- bare TiN(100), Mo(CO)6 adsorbed on a full inhibitor layer of HCOOH (bound by HCOOH → CHO2* + ½ H2; 5.6 per nm²), less one molecule per cell,, 1.78 nm² cell: r2SCAN+rVV10 (remark: its electronic state is in doubt) shortest distance from the molecule's O to the surface's Ti 2.24 Å, z(Mo, precursor) − z(top heavy atom, undisturbed layer) 2.6 Å, Q_Bader(adsorbate) -0.06 e
- bare (10-10) face of ruthenium, HfCl4 adsorbed on a full inhibitor layer of (dimethylamino)trimethylsilane (bound by SiMe3(NMe2) → SiC5H14N* + ½ H2; 2.2 per nm²), less one molecule per cell,, simulation cell cross-section 0.92 nm²: transition-state theory on r2SCAN+rVV10 (remark: not checked against measurements; r2SCAN+rVV10's magnetism here may be an artefact; with estimated vibrations) Ea(molecular desorption, 250 °C) in the Arrhenius rate law 3.55 eV, log₁₀ of the Arrhenius prefactor for desorption of the intact molecule, in s⁻¹, at 250 °C 17.9, log10 of the rate coefficient for molecular desorption in s⁻¹ at 150 °C -24.4, log10 of the rate coefficient for molecular desorption in s⁻¹ at 250 °C -16.3, log10 of the rate coefficient for molecular desorption in s⁻¹ at 350 °C -10.8
- Ge(100)-(2×1), with one H on each dimer atom, tricarbonyl(trimethylenemethane)ruthenium adsorbed, 1.28 nm² cell: r2SCAN+rVV10 change in the cell's dipole moment on adsorption (positive if its positive end points outward) 0.29 e Å, ZPE correction to the adsorption energy 0.01 eV, harmonic-limit adsorption entropy at 250 °C, 1 bar -171 J/(mol K)
- non-crystalline SiO2 with 4.1 surface OH groups per square nanometer, H2O adsorbed on a full inhibitor layer of (dimethylamino)dimethyl(octyl)silane (bound by SiMe2(nOct)(NMe2) + H* → SiC10H23* + C2H7N; 2.8 per nm²), simulation cell cross-section 1.45 nm²: ωB97M-V//r2SCAN+rVV10 (remark: r2SCAN+rVV10 missed its lab check on layers' densities and losses; one patch of a glass that a learned potential made; the reference surface relaxed to a lower form; the slab has a lower form) molecular E_ads, negative for exothermic adsorption -0.39 eV